With r²SCAN+D3(BJ), we obtain for HfTi2Cu3 (space group No. 164) a volume of 14.9 Å³ per atom.